First-principles data

compound  space group  system  method  remark  result
Hg2Ge2Sb3As  C2  -  LDA  -  density of states N(E) averaged over approximately EF ± 0.2 eV 0.054 states/eV per atom
Sn2Si3  R3m  -  SOGGA11  -  density of states N(E) averaged over approximately EF ± 0.2 eV 0.093 states/eV per atom
SrNiRuGe2  I-4m2  -1.5% biaxial strain in the (001) plane  rMS-RPBEl  -  density of states N(E) averaged over approximately EF ± 0.2 eV 0.312 states/eV per atom; strain energy Es 4.665 meV atom⁻¹; mean in-plane stress σ∥ (positive = tensile) -2.722 GPa
hexagonal GaPdZr  P6̄m2  -  r2SCAN+SOC  doubtful  density of states N(E) averaged over approximately EF ± 0.2 eV 0.656 states/eV per atom
trigonal Ge₂LaMgNi₂  P3̄m1  fixed MgLaNi₂Si₂ cell  LDA  -  density of states N(E) averaged over approximately EF ± 0.2 eV 0.613 states/eV per atom
tetragonal Ag₃Zn  I4/mmm  -  HSE06  -  density of states N(E) averaged over approximately EF ± 0.2 eV 0.237 states/eV per atom; avg. Fermi velocity vF 15.55 10⁵ m/s
tetragonal InZn₂Zr  I4̄m2  -  MS1  -  density of states N(E) averaged over approximately EF ± 0.2 eV 0.749 states/eV per atom; avg. Fermi velocity vF 4.562 10⁵ m/s
tetragonal FeTa₃  P4/mmm  -  r2SCAN  -  density of states N(E) averaged over approximately EF ± 0.2 eV 0.703 states/eV per atom; avg. Fermi velocity vF 4.934 10⁵ m/s; near-EF spin polarization 22.65 %; maximum spin magnetic moment on a single atom 1.642 μB